First-principles data

formula & functional & d(Nb-O) for the reacting bond of reactant 1 [Å] & MBO of the reacting Nb–O bond in reactant 1 & net charge on the Nb atom in reactant 1 by Hirshfeld partitioning [e] & r(H-Cl) for the reacting bond of reactant 2 [Å] & second-reactant Mayer bond order for the H–Cl bond that undergoes reaction \\
\hline
Nb(CH$_{3}$O)$_{5}$ + HCl → Nb(CH$_{3}$O)$_{4}$Cl + CH$_{3}$OH (gas-phase protonolysis) & ωB97X-D3(BJ) & 1.90 & 0.96 & 1.00 & 1.28 & 0.99 \\